First-principles data

| compound | symmetry | case | theory | remark | unstable SFE with out-of-plane relaxation only [mJ/m²] | normalised shear displacement at the peak of the γ-line, out-of-plane relaxation only | τ_max (relaxed only along the normal) [GPa] |
|---|---|---|---|---|---|---|---|
| hexagonal aluminum nitride | P63mc | γ-line for a rigid shift of 1/3[-12-10] on the (10-10) plane, interplanar spacing 1.79 Å at the slip plane, free-electron concentration 10×10²⁰ cm⁻³ | r²SCAN | not checked against measurements | 2656 | 0.5 | 27.41 |